## amorphous SiO₂ bearing 4.1 OH groups per square nanometer, Si atom (in C2H8NOSi; bonded to H, O and N, and to O of the surface) of the adsorbed product of the step O-SiH(NMe2)2* + H2O → O-SiH(NMe2)(OH)* + HNMe2 (earlier: SiH(NMe2)3 binds at O-H and loses NMe2 as HNMe2), coverage 0.69 × 10¹⁴ cm⁻²
HSE06 ΔSCF on r2SCAN+rVV10 geometries results
remark: not checked against measurements; one small patch, and a learned potential made the glass; the surface is metastable, as it has a lower form; the product may have lower forms
core-level Si 2p3/2 binding-energy shift (relative to Si bonded to H and 3 N in gaseous SiH(NMe2)3): 1.36 eV

## gaseous W(CO)2, name: dicarbonyltungsten
ωB97M-V//ωB97X-D3(BJ) results
remark: a ground state's spin is unsure
change in cation energy upon geometry optimization from the neutral structure: -0.33 eV

## gas-phase reaction GeH2(NHMe2) → GeH2 + HNMe2
a collision-limit estimate on r2SCAN-D4//PBE0-D3(BJ) results
remark: not checked against measurements
log10 k∞ (s⁻¹), upper bound, 200 °C: 3.5
log10 k∞ (s⁻¹), upper bound, 300 °C: 5.9
log10 k∞ (s⁻¹), upper bound, 400 °C: 7.6

## rearranged a-Si₃N₄ + F + NH system, one impact of a neutral 25 eV Ar atom, incident along the normal, aimed at a point 0.1 Å from the highest Si atom, on a line that passes 0.69 Å from F 0.6 Å above the top and 0.10 Å from Si 0.8 Å below the top, slab at 0 K
r2SCAN molecular dynamics results
remark: one trajectory, not a mean; a learned potential made the glass
highest recoil energy among the slab's fluorine atoms: 12.33 eV
highest recoil energy among the slab's hydrogen atoms: 0.36 eV

## palladosilicide (Pd₂Si)
GGA-PBEsol results
remark: not checked against measurements
a-axis Drude plasma energy squared: 16.2 eV²
ħ²ω_p² (Drude, E ∥ c): 24.4 eV²

## diamond cubic Si, In–C complex (In(Si)–Cᵢ), ground-state configuration in each charge state
HSE results
E_f(strained) − E_f(unstrained) for q = -1 at EF = E_VBM, hydrostatic ΔV/V0 = -1.5%: 167 meV
E_f(strained) − E_f(unstrained) for q = -1 at EF = E_VBM, hydrostatic ΔV/V0 = +1.5%: -166 meV
change in defect formation energy at -2% biaxial strain in the (001) plane, most favorable orientation, charge state -1, Fermi level at the VBM: -188 meV
change in defect formation energy at +2% biaxial strain in the (001) plane, most favorable orientation, charge state -1, Fermi level at the VBM: -636 meV
E_form(ε = -1%) − E_form(ε = 0), uniaxial σ ∥ [110], q = -1, EF = EV, lowest-energy orientation: -150 meV
E_form(ε = +1%) − E_form(ε = 0), uniaxial σ ∥ [110], q = -1, EF = EV, lowest-energy orientation: -191 meV

## gas-phase reaction Si(CH3)3(OH) → Si(CH3)2(O) + CH4
RPBE//PBE0-D3(BJ) results
remark: the same calculation in ωB97M-V missed its lab check on main-group barriers
activation enthalpy at 298 K (one step): 230.6 kJ/mol

## hydroxylated α-Al2O3(0001), with 15.3 bridging OH per nm², Hf atom (in ClHf; bonded to Cl, and to 3 O of the surface) of the adsorbed product of the step O-H* + (O)2HfCl2* → (O)3HfCl* + HCl (earlier: HfCl4 binds at O-H and loses Cl as HCl, then the grafted group loses Cl as HCl to another O-H), coverage 0.73 per nm²
r2SCAN ΔSCF on r2SCAN+rVV10 geometries results
remark: not checked against measurements; the product may have lower forms; less sure for a transition metal in a compound
shift in Hf 4f7/2 core ionisation energy relative to hafnium attached to 4 Cl in HfCl₄ gas: -4.09 eV
Hf 4f7/2 XPS shift due to initial-state effects, relative to Hf with 4 bonded Cl neighbors in HfCl₄ vapor: -3.43 eV
final-state contribution to the Hf 4f7/2 core-level shift relative to Hf bonded to 4 Cl in gas-phase HfCl₄: -0.66 eV

## gas-phase dissociative ionization e⁻ + InH2(NEt2) → InH(NEt2)⁺ + H + 2 e⁻
ωB97M-V//ωB97X-D3(BJ) results
remark: not checked against measurements
thermochemical threshold at 0 K: 9.05 eV

## BN (F-43m), vacancy of N, charge +2, spin 1/2, about Td symmetry, nucleus: B with 3 N at 1.49 Å, with the most spin, mean of 4 alike
PBEsol on HSE06 geometries results
¹¹B isotropic HFCC: 11.4 MHz
A_dip(¹¹B) (A∥ = A_iso + 2A_dip): 9.59 MHz
¹¹B nuclear quadrupole coupling eQV_zz/h: 3.34 MHz
site spin magnetisation (Voronoi-cell integration): 0.166 electrons

## amorphous phase of In-Ga-Zn-O with 3:2:1 cation stoichiometry, O atom (neighbours Ga at 1.91 Å (which has 4 O), In at 2.10 Å (6 O), In at 2.11 Å (5 O); 2.44 Å from the defect) at an O vacancy holding one H (charge -1; as H on metal; the missing O was bonded to 2 In and 2 Ga; nearest metals Ga at 2.0 Å, In at 2.1 Å, In at 2.2 Å, Ga at 2.2 Å and In at 3.5 Å)
r²SCAN results
remark: such values missed their lab check; a learned potential made the glass; metals trap two of the electrons, and in HSE06 such forms are almost never as stable as charge +1
C_Q (e²qQ/h) of ¹⁷O: 2.60 MHz
quadrupolar asymmetry: 0.87

## 4H-SiC (P6₃mc, No. 186), C–Cl complex (CSi–ClC), 4H polytype, charge +3, Cs symmetry, local vibrational mode: the 2nd highest of 4
r²SCAN results
remark: may lie within the host's longitudinal optical band
fraction of the mode's kinetic energy localized on the defect's C atom: 0.43
fractional contribution to the mode kinetic energy from one C neighbor 1.54 Å from the defect's C: 0.10
fractional contribution to the mode kinetic energy from one C neighbor 1.53 Å from the defect's C: 0.10
fractional contribution to the mode kinetic energy from one C neighbor 1.52 Å from the defect's C: 0.08
inclination to the c axis of the motion of the carbon atom in the defect: 20 °

## amorphous InGaO_x (In/Ga = 1/1), O atom (neighbours In at 2.04 Å (which has 6 O), In at 2.14 Å (5 O), In at 2.15 Å (7 O); 3.4 Å from the defect) at an O vacancy (charge 0; the missing O was bonded to 1 In and 2 Ga; nearest metals Ga at 1.4 Å, Ga at 1.6 Å, In at 2.6 Å, In at 3.8 Å and In at 3.9 Å)
r2SCAN with a full core hole results
remark: such values missed their lab check; a learned potential made the glass
O K-edge NEXAFS onset shift referenced to the same atom without the defect: -0.47 eV
O K-edge absorption centroid shift relative to the same atom without the defect: 0.35 eV

## amorphous HfO₂ surface bearing 6.7 OH groups per nm², MoO2Cl2 adsorbed on a full inhibitor layer of ethanol (bound by EtOH + OH* → C2H5O* + H2O; 5.9 per nm²), surface cell area 1.19 nm²
transition-state theory on r2SCAN+rVV10 results
remark: not checked against measurements; one patch of a glass that a learned potential made; with estimated vibrations
log10 of the first-order rate constant for molecular desorption in s⁻¹ at 250 °C: 12.6

## substrate-free Hf₀.₅Zr₀.₅O₂ film with a thickness of 6 cation layers, cut parallel to the (100) plane of the polar Pca21 crystal, polar axis c, Hf and Zr in alternate planes, 1×2 cell, bare, doped with 1 Ti for Hf per 51 Å² cell, dopants in the outermost cation layer at the face with the lower vacuum level before doping
one-shot HSE06 on r2SCAN+rVV10 orbitals and geometries results
remark: not checked against measurements; the k-mesh can miss a band edge
ionisation energy (face with the higher vacuum level before doping): 8.36 eV
ionisation energy (face with the lower vacuum level before doping): 9.01 eV
electron affinity (face with the higher vacuum level before doping): 2.97 eV
electron affinity (face with the lower vacuum level before doping): 3.62 eV
calculated bandgap energy (counting any surface states): 5.38 eV

## amorphous phase of In-Ga-Zn-O with 4:1:1 cation stoichiometry, O atom (bonded to 3 In; 3.09 Å from the defect) at an O vacancy holding two H (charge +2; as one H on metal and a hydroxyl; the missing O was bonded to 3 In and 1 Zn; nearest metals Zn at 1.9 Å, In at 2.1 Å, In at 2.2 Å, In at 2.4 Å and In at 3.6 Å)
r²SCAN results
remark: not checked against measurements; a learned potential made the glass; without the cell's charged background, about 0.2 eV higher per unit of positive charge; with the core hole its sign may differ
initial-state chemical shift of the O 1s binding energy from its mean in the defect-free film: -0.27 eV
O 1s binding energy shift without final-state effects, relative to the same atom in the absence of the defect: 0.15 eV

## the reaction SiH2Cl2* → SiHCl2* + H* on Si/Ti-terminated Ti5Si3(0001)
harmonic transition-state theory on r2SCAN+rVV10//rev-vdW-DF2 results
remark: the same calculation in rev-vdW-DF2 missed its lab check on barriers; run without spin, with rev-vdW-DF2's change with spin added; the program warned about an electronic state; the saddle has no imaginary mode on a rigid slab; it probably has a faster way to split
log10 of the forward rate constant in s⁻¹ at 200 °C: 8.5
log10 of the forward rate constant in s⁻¹ at 300 °C: 9.3
log10 of the forward rate constant in s⁻¹ at 400 °C: 9.8
base-10 logarithm of the per-site reverse rate constant in s⁻¹ at 300 °C and unit coverages: -1.9

## O at the Σ11 (332)[1-10] symmetric tilt grain boundary in fcc Cu, one solute atom per 1.20 nm²
GGA-PBEsol results
remark: only its sign in r2SCAN was checked against measurements
effect of solute on work of separation, per solute atom, Rice-Wang (positive = cohesion-enhancing, negative = embrittling), without solute rearrangement to other surface sites: -0.93 eV

## regular Si-O bond near the interface of nitrided SiO2 on 4H-SiC(11-20), 0.7 Å into the amorphous SiO2 from interface 1, total charge 0, reaction: Si-O + H2O → Si-OH + H-O
r2SCAN + transition-state theory with a kT/h prefactor results
remark: one path at one site in one model; may include a change elsewhere in the stack; not checked against measurements
log10 of the ZPE-corrected forward rate constant in s⁻¹ at 125 °C: -1.1
log10 of the ZPE-corrected forward rate constant in s⁻¹ at 400 °C: 4.8
base-10 logarithm of the reverse rate constant (s⁻¹) including zero-point energy at 125 °C: 10.8
base-10 logarithm of the reverse rate constant (s⁻¹) including zero-point energy at 400 °C: 11.9

## reaction TiBr₂* + H* → TiBr* + HBr* on Al-terminated γ-TiAl(110)
rev-vdW-DF2 results
remark: this method puts whole depositions too far uphill
ΔEr (each adsorbed species calculated separately): 2.44 eV

## a Si vacancy near the interface of pseudomorphic Si0.75Ge0.25 on Si(001), 0.7 Å into the Si from interface 1, at a site bonded to 4 Si
HSE results
remark: one site in one model; one charge is only metastable; a nearby site is lower; a lower state of another sort isn't counted; this method missed its lab check
defect transition level (+2/+1) above EV of Si₀.₇₅Ge₀.₂₅: -0.22 eV
EC − Et (+2/+1, Si₀.₇₅Ge₀.₂₅): 1.13 eV
E(+2/+1) − EV, with EV of Si: 0.04 eV
CTL (+2/+1) depth below the Si CBM: 1.08 eV
defect transition level (+1/0) above EV of Si₀.₇₅Ge₀.₂₅: -0.09 eV
EC − Et (+1/0, Si₀.₇₅Ge₀.₂₅): 1.00 eV

## polar orthorhombic (Pca21) Hf0.5Zr0.5O2 with Dy on 12.5% of the cation sites and compensating vacancies on 3.12% of the O sites, stress-free, one quasi-random Hf14Zr14Dy4O62 cell
GGA-PBEsol results
average clamped static dielectric constant: 25.8
ε11^S (static, a = long axis): 21.8
εb at fixed strain (static): 26.0
static dielectric constant parallel to the polarization axis c at constant strain: 29.5

## polar orthorhombic (Pca21) HfO2 with Y on 6.25% of the cation sites, compensating vacancies on 1.56% of the O sites and uncompensated vacancies on 3.12% of the O sites, stress-free, one quasi-random Hf30Y2O61 cell, single domain, axis 1 the long one and 3 along the polarization as counted from fluorite
r²SCAN results
remark: not checked against measurements; an electronic state is unsure
stiffness tensor element c44: 91 GPa
stiffness tensor element c55: 82 GPa
stiffness tensor element c66: 120 GPa

## Ru (P63/mmc), free-standing 1.07 nm thick (0001) film, 5 atomic layers, with 7.9 H atoms/nm² adsorbed in an ordered layer on the top face
r²SCAN results
remark: this method missed its lab check on elements' work functions
mean work function φ (upper and lower surfaces): 5.00 eV

## amorphous InGaZnO₄ surface bearing 6.9 OH groups per nm², reaction O-H* + Hf(NMe2)4 → O-Hf(NMe2)3* + HNMe2 (Hf(NMe2)4 = tetrakis(dimethylamido)hafnium) at a full inhibitor layer of butanethiol (bound by BuSH + OH* → C4H9S* + H2O; 5.2 per nm²), less one molecule per cell,, 1.16 nm² periodic slab, gas held at 10 Pa
transition-state theory on HSE06-D3(BJ)//r2SCAN+rVV10 results
remark: not checked against measurements; a surface atom is drawn up, over an unknown barrier; an unconfirmed saddle; one patch of a glass that a learned potential made; the slab has a lower form; with estimated vibrations
log10 of the site-normalised net rate (s⁻¹) at 150 °C, parallel reactions not considered: -17.4
log10 of the site-normalised net rate (s⁻¹) at 250 °C, parallel reactions not considered: -15.1
log10 of the site-normalised net rate (s⁻¹) at 350 °C, parallel reactions not considered: -13.5

## W in place of one Ni atom 1.6 Å below the Ni/Si-terminated NiSi(010) surface, axes b < a < c
rev-vdW-DF2 results
remark: this method missed its lab check on pure metals
W_Ni defect formation energy (μ_W from solid W, μ_Ni from ferromagnetic bulk Ni): 1.61 eV
energy change on moving the impurity to this site from an equivalent site 5.0 Å below the surface: -0.59 eV

## (0001) TB in WC-type TaN
r²SCAN results
remark: not checked against measurements; may not be converged
ideal work of separation: 7.90 J m⁻²

## clean W(110), reaction Hf(OiPr)4 → Hf(OiPr)3* + OiPr* (Hf(OiPr)4 = tetraisopropoxohafnium) at a full inhibitor layer of butanethiol (bound by BuSH → C4H9* + S* + ½ H2; 2.7 per nm²), 1.48 nm² periodic slab, gas held at 10 Pa
transition-state theory on optB88-vdW//r2SCAN+rVV10 results
remark: not checked against measurements; an unconfirmed saddle; its electronic state is in doubt; the inhibitors move aside, over an unknown barrier; with estimated vibrations
Arrhenius activation energy of the surface reaction starting from the adsorbed state at 250 °C: 0.87 eV
base-10 logarithm of the unimolecular rate constant from the adsorbed state in s⁻¹ at 250 °C: 1.9
log10(forward TOF / s⁻¹) at 250 °C, without the back reaction: -2.1

## unsupported 6-cation-layer ZrO₂ (-111) slab cleaved from the monoclinic P21/c phase, bare, doped with 2 N for O and 1 O vacancy per 44 Å² cell, dopants in the outermost cation layer
r2SCAN+rVV10 results
remark: not checked against measurements
mean number of cations bound to N: 4
avg. bond length (N): 2.135 Å
mean N Bader charge: -1.67 e
minimum distance between nitrogen atoms: 3.70 Å
distance from the O vacancy to the nearest N atom: 3.04 Å
avg. bond-vector change (far from dopants): 0.01 Å

## Ir atom dissolved interstitially in amorphous Ru₅₀Ti₅₀, atom relaxed after insertion at the largest voids, unweighted mean over sites
r²SCAN results
remark: not checked against measurements; a learned potential made the glass
E_sol (ref. bulk Ir): -0.97 eV
solution energy at the transition state of the lowest-barrier hop (bulk Ir reference): 0.31 eV

## absorbed moisture (a single H2O, molecular or as two -OH groups) in amorphous indium-gallium-zinc oxide with a metal atom ratio of 1:4:1, at a site beside a void where it rests at charge 0 as a whole molecule, with O bonded to In at 2.31 Å, Fermi level at the conduction band minimum, against water vapour
HSE06 (relaxed in HSE06) results
remark: a learned potential made the glass; not checked against measurements, and a related check on crystals missed; without dispersion; one site in one model
E_form, charge state 0: -0.02 eV

## Sm-doped, O-deficient tetragonal HfO₂ (P42/nmc) with Sm on 6.25% of cation sites and compensating vacancies on 1.56% of O sites, 0 GPa, Hf₃₀Sm₂O₆₃ quasirandom supercell, single configuration
GGA-PBEsol results
remark: the same calculation in r2SCAN+rVV10 missed its lab check; the tetragonal cell is distorted, and is tetragonal only on average
energy relative to the polar orthorhombic Pca2_1 phase: 28.4 meV per formula unit